First-principles data

[r2SCAN on PBEsol geometries] W2N (I41/amd, tetragonal), random substitution of nitrogen by hydrogen, N-site fraction 19%, overall site fraction 6.2/100: approximate relative contribution of tungsten to the PDOS at EF = 95 %, approximate relative contribution of nitrogen to the PDOS at EF = 5 %, approximate relative contribution of hydrogen to the PDOS at EF = 0.0 %
[transition-state theory on r2SCAN+rVV10] amorphous Si3N4, surface groups: 4.3 NH2/nm² + 4.3 NH/nm², MoCl5 adsorbed on a full inhibitor layer of 2,2,6,6-tetramethyl-3,5-heptanedione (enol) (bound by Hthd + NH2* → C11H19O2* + NH3; 1.7 per nm²), 10 Pa gas pressure, 1.16 nm² cell (remark: not checked against measurements; its electronic state is in doubt; one patch of a glass that a learned potential made; the slab has a lower form; with estimated vibrations): base-10 logarithm of the equilibrium fractional coverage of the intact adsorbate at 400 °C, without reactions = -7.6
[rev-vdW-DF2//r2SCAN+rVV10] wurtzite ZnO(10-10) (initially clean) at a coverage of 8.9 HBr/nm², removal of one surface atom as H2O(g), simulation cell with a 1.34 nm² cross-section parallel to the surface (remark: not checked against measurements; a rebuilt layer, which a real surface needn't reach; an upper bound): removal energy at the easiest site found, with any ligands taken from the surface = 1.78 eV
[r2SCAN+rVV10] free-standing β-Ga2O3 (-201) slab (C2/m phase) with 6 cation layers, indexed with a = 12.2 Å, b = 3.0 Å, c = 5.8 Å, (2×1) slab, each surface with 4 adsorbed HF per 45 Å² (remark: not checked against measurements; sensitive to the arrangement of H; the k-mesh can miss a band edge): ionization energy averaged over both surfaces = 6.86 eV, Eea averaged over the two sides = 3.58 eV, calculated band-gap energy (counting any surface states) = 3.27 eV